First-principles data

| formula | case | functional | remark | result |
|---|---|---|---|---|
| adsorbed NbCl3 on Si-terminated NbSi2(10-12) | - | r²SCAN+rVV10//rev-vdW-DF2 | the same calculation in rev-vdW-DF2 missed its lab check on binding energies; the surface itself rearranges | ΔG_ads (harmonic approximation, 200 °C, 10 Pa) -2.86 eV; ΔG_ads (harmonic approximation, 300 °C, 10 Pa) -2.56 eV; ΔG_ads (harmonic approximation, 400 °C, 10 Pa) -2.26 eV |
| Si in place of Hf at the 180° domain wall on (100) in polar orthorhombic (Pca21) Hf0.5Zr0.5O2 | with the tetragonal pattern reversed and the polar layers in register, cations ordered in planes that alternate along c, charge 0, defect at (0, 0, 0) of the non-polar parent's cell, one defect per 51 Å² of wall | HSE06 on r²SCAN+rVV10 geometries | not checked against measurements; the defect partly reverses its neighbours | absolute energy difference between the two domains 0.016 eV |